Simulation summary

A Cl atom (bonded to 3 Ir of the surface) of reacted SnCl4 (split into Cl3Sn (on Ir) and Cl (on Ir)) on bare Ir(111) (coverage 0.98 per nm²) was studied in PBEsol ΔSCF on r2SCAN+rVV10 geometries (remark: its lab check passed, but had no case like this; other products may be lower), where its core-level Cl 2p3/2 binding energy (from the Fermi level, calibrated to one measured line) equals 198.86 eV.

An O atom (bonded to 2 In and 2 Zn; 3.01 Å from the defect) at an O vacancy (charge 0; the missing O was bonded to 2 In and 3 Zn; nearest metals Zn at 2.0 Å, In at 2.0 Å, Zn at 2.1 Å, In at 2.2 Å and Zn at 2.5 Å) in non-crystalline In-Zn oxide of metal composition In:Zn = 1:2 was studied in HSE06 on r2SCAN geometries (remark: such values missed their lab check; a learned potential made the glass; it may ionize in a larger cell), where its quadrupole coupling C_Q of ¹⁷O equals 1.97 MHz.

An N atom (bonded to 6 Ti at 2.04 to 2.10 Å; 3.0 Å from the defect's centre; 1.1 Å into the electrode from the electrode's outer plane that the polarization points towards) at O on N's site (1.1 Å into the electrode from the electrode's outer plane that the polarization points towards) in a stack of o-phase Hf0.5Zr0.5O2 MIM stack (TiN(111) electrodes, O excess of 5.6 atoms nm⁻²) was studied in LAK ΔSCF on r2SCAN geometries (remark: atoms' shifts narrowly missed their lab check; one small model of the interface; the oxide has a head-to-head domain wall), where its core-level N 1s binding energy (from the Fermi level, calibrated to one measured line) equals 397.75 eV and its core-level N 1s binding-energy shift (relative to the mean line inside the electrode without the defect) equals 0.85 eV.

Within r2SCAN+rVV10, P42/nmc tetragonal ZrO2, Bi on 6.25% of cation sites, compensating O vacancies on 1.56% of O sites (stress-free, one quasi-random Zr30Bi2O63 cell) (remark: this method missed its lab check) is found to have an energy relative to the polar Pca21 phase of 9.8 meV per formula unit.